CaNiGe (Pnma)
functional: r2SCAN+rVV10
formation energy: -0.55 eV/atom